Computed values

Task: estimate the TASK on r2SCAN+rVV10 geometries result for a shorted capacitor of polar (Pca21) Hf0.5Zr0.5O2 (001) between Mo(110) electrodes (8 cation planes thick, ordered alloy, bcc Mo strained to fit the film, abrupt single-domain model, polarization counted from cubic fluorite, with 1/2 N added for each outermost cation at its top interface, polarized away from the top interface) (remark: not checked against measurements).
Answer: out-of-plane electric field in the film (negative when opposite to the polarization) 0.0 MV/cm